First-principles data

| crystal | system | theory | remark | Bader charge of W (ground state) [e] | Bader charge of W (with the core hole, counting its charge) [e] | range of the initial-state W 4f7/2 shifts over the like atoms (highest less lowest) [eV] |
|---|---|---|---|---|---|---|
| bare W(110) | surface W atom (bonded to H and 10 W, and to Si of the adsorbate; 0.1 Å above the adsorbate-free surface's top heavy atom; one of 3 alike) beside reacted SiH4 (split into SiH3 (on W) and H (on W)), coverage 0.88 per nm² | r2SCAN on r2SCAN+rVV10 geometries | other products may be lower | 0.17 | -0.48 | 0.23 |